gaseous Ru(cyclo[CHCHCHCHN])(Si(OH)3) by PBE0-D3(BJ)//ωB97X-D3(BJ) -> S–T gap (E_triplet − E_singlet) 47.0 kJ/mol